{"compound": "cubic TiN(100)/cubic ScPdSb(100) interface", "method": "r²SCAN+rVV10", "remark": "this method failed a lab check: work of separation", "work of separation [J/m²]": 1.08}
{"compound": "P4/nmm BaHI(001) on P63/mmc MoSe2(0001)", "method": "r²SCAN+rVV10", "work of separation [J/m²]": 0.211, "shortest distance across [Å]": 3.67, "interface dipole [eV]": -0.0511}
{"compound": "cubic HfRu(110)/rhombohedral RbNdO2(10-14) interface", "method": "r²SCAN+rVV10", "remark": "this method failed a lab check: work of separation", "work of separation [J/m²]": 1.29}
{"compound": "orthorhombic SrSn(010)/orthorhombic TiGe2(010) interface", "method": "r²SCAN+rVV10", "work of separation [J/m²]": 1.05, "shortest distance across [Å]": 3.35, "contact potential [eV]": -2.70}